optB88-vdW//rev-vdW-DF2 run on the reaction CH3N* → CH3* + N* on Si-terminated Mo3Si(110) (remark: not checked against measurements) finished: ΔE_rxn (species adsorbed separately) = 0.23 eV
optB88-vdW//rev-vdW-DF2 run on reaction dmap* → CH3N(CH3)CH2C(CH3)O* + H* on Al/Ni-terminated NiAl(110), dmap: 1-dimethylamino-2-propoxide (remark: not checked against measurements) finished: ΔE_rxn (species adsorbed separately) = 0.65 eV